Calculated properties

With r²SCAN, we obtain for tetragonal CuGeO2 (P4/nmm) a density of states within about 0.2 eV of the Fermi energy of 0.269 states/eV per atom. Calculations on MnFePd3Ni3 (P-4m2) (-2.4% biaxial strain in the (100) plane) with GGA-PBEsol yield a density of states within about 0.2 eV of the Fermi energy of 0.687 states/eV per atom, a spin polarisation in the vicinity of the Fermi level of -37.97 %, a largest atomic spin magnetic moment of 3.640 μ_B, an E_strained − E_unstrained of 11.88 meV per atom and a half-trace of the in-plane stress tensor (compression negative) of -6.542 GPa. Calculations on cubic TaAlCo4 (F-43m) with PW91 yield a density of states within about 0.2 eV of the Fermi energy of 1.214 states/eV per atom. With GGA-PBE, we obtain for monoclinic AuCu2AsSe3S (Cm) (-3% uniaxial strain along [001]) a density of states within about 0.2 eV of the Fermi energy of 0.488 states/eV per atom, an E_strained − E_unstrained of 1.142 meV per atom and a σ (uniaxial, tension positive) of -0.558 GPa. With SCAN, we obtain for InCo (Pm-3m) a density of states within about 0.2 eV of the Fermi energy of 0.566 states/eV per atom, a ⟨v_F⟩ of 5.659 10⁵ m/s, a spin polarisation in the vicinity of the Fermi level of -30.67 % and a largest atomic spin magnetic moment of 0.978 μ_B. Calculations on rhombohedral W3Mo (R-3m) (+2.4% biaxial strain in the (11-20) plane) with GGA-PBE yield a density of states within about 0.2 eV of the Fermi energy of 0.507 states/eV per atom, a ⟨v_F⟩ of 7.238 10⁵ m/s, an E_strained − E_unstrained of 27.12 meV per atom and a half-trace of the in-plane stress tensor (compression negative) of 10.89 GPa. With GFN1-xTB (tight binding), we obtain for hexagonal TiMoSe4 (P-6m2) (+2% uniaxial strain along [0001], other dimensions held) (remark: doubtful: it relaxed to a cell whose proportions differ from the given one's by over 8%) a density of states within about 0.2 eV of the Fermi energy of 0.253 states/eV per atom, an E_strained − E_unstrained of 1.332 meV per atom and a σ (uniaxial, tension positive) of 1.308 GPa. With r2SCAN+SOC, we obtain for hexagonal YAsSe2Te2 (P-6m2) a density of states within about 0.2 eV of the Fermi energy of 0.567 states/eV per atom. With r²SCAN, we obtain for InGaNSb (R3m) (remark: doubtful) a density of states within about 0.2 eV of the Fermi energy of 0.147 states/eV per atom. With GGA-PBE, we obtain for cubic MgAg (Pm-3m) (on the lattice of MgPd) a density of states within about 0.2 eV of the Fermi energy of 0.264 states/eV per atom, a Drude ħω_p (rms average over x, y and z) of 8.772 eV and an orientation-averaged ρλ product of 8.701 10⁻¹⁶ Ω m². With r²SCAN, we obtain for hexagonal MgBi (P-6m2) (+1% biaxial strain in the (0001) plane) (remark: doubtful: it relaxed to a cell whose proportions differ from the given one's by over 8%) a density of states within about 0.2 eV of the Fermi energy of 0.625 states/eV per atom, a ⟨v_F⟩ of 8.232 10⁵ m/s, an E_strained − E_unstrained of 0.458 meV per atom and a half-trace of the in-plane stress tensor (compression negative) of 0.177 GPa. Calculations on tetragonal TaSi2 (I4/mmm) (on the lattice of WSi2) with DFT-LDA yield a density of states within about 0.2 eV of the Fermi energy of 0.267 states/eV per atom and a ⟨v_F⟩ of 7.780 10⁵ m/s. Calculations on trigonal GaAlNAs (P3m1) with GGA-PBE yield a density of states within about 0.2 eV of the Fermi energy of 0.144 states/eV per atom and a ⟨v_F⟩ of 4.063 10⁵ m/s. With r2SCAN+D3(BJ), we obtain for orthorhombic AgAlOSe (Pmm2) (at 1.5 GPa) (remark: doubtful) a density of states within about 0.2 eV of the Fermi energy of 0.275 states/eV per atom. With r²SCAN, we obtain for TiCrCSi (R3m) (-3% uniaxial strain along [0001]) a density of states within about 0.2 eV of the Fermi energy of 0.786 states/eV per atom, a ⟨v_F⟩ of 2.411 10⁵ m/s, an E_strained − E_unstrained of 6.708 meV per atom and a σ (uniaxial, tension positive) of -6.155 GPa. Calculations on cubic Sn7Ge (P-43m) (-0.75% biaxial strain in the (110) plane) with r²SCAN yield a density of states within about 0.2 eV of the Fermi energy of 0.053 states/eV per atom.